LC-ωPBE-D3(BJ)/SMD//B3LYP-D4 predicts that H3PO4 attack on a Sn(OH)3-OSn(OH)3 cluster representing SnO2 with Sn–O bond rupture in aqueous medium (1 additional explicit water molecule(s), 1 M etchant, pathway starting with coordination of the new group to the metal) (remark: this method missed its lab check; the change with temperature is unreliable; rough, as its top isn't a saddle; the metal has fewer neighbors than in many solids, so may react far more easily than its film; the metal may hold too few waters; ωB97M-V's barriers on metals are below measured ones; forms with a further bridge, which can be much lower, were left out) has a log10 of the pseudo-first-order Eyring rate constant per bond in s⁻¹ at 80 °C and 1 mol/L etchant of 6.2 and a log10 of the pseudo-first-order Eyring rate constant per bond in s⁻¹ at 160 °C and 1 mol/L etchant of 7.5. r2SCAN-D4/SMD//B3LYP-D4 predicts that the aqueous cleavage of the Si-H bond of SiH-H on an edge of a ten-atom cage cut from silicon and capped with H, as on a (100) face (a cluster model of silicon) by acid hydrolysis with H3O⁺ (3 additional explicit water molecules, 1 M etchant, direct pathway without adduct formation) (remark: this method missed its lab check; the change with temperature is unreliable; probably too high, as the hydronium must stay beside the bond) has a log10 of the pseudo-first-order Eyring rate constant per bond in s⁻¹ at 80 °C and 1 mol/L etchant of -7.3 and a log10 of the pseudo-first-order Eyring rate constant per bond in s⁻¹ at 160 °C and 1 mol/L etchant of -5.4. ωB97M-V/C-PCM//B3LYP-D4 gives the splitting of the BF2-OSi(OH)3 cluster (borosilicate glass model) at its B-O linkage by H3PO4 with H3O⁺ participation in aqueous medium (associative mechanism, 3 additional explicit waters, preformed etchant complex at 1 mol/L) (remark: this method missed its lab check; the change with temperature is unreliable) a log10 k (Eyring, per bond, k in s⁻¹, 80 °C, 1 M preassociated etchant) of 4.1 and a log10 k (Eyring, per bond, k in s⁻¹, 160 °C, 1 M preassociated etchant) of 3.7. ωB97M-V/C-PCM//B3LYP-D4 gives the aqueous cleavage of the Si-Si bond of Si(OH)3-SiH2CH3 (a cluster model of carbon-doped silicon) by HF (associative pathway, 3 additional explicit waters, etchant concentration 1 mol/L) (remark: this method missed its lab check; the change with temperature is unreliable) a log10 of the pseudo-first-order Eyring rate constant per bond in s⁻¹ at 80 °C and 1 mol/L etchant of -5.1.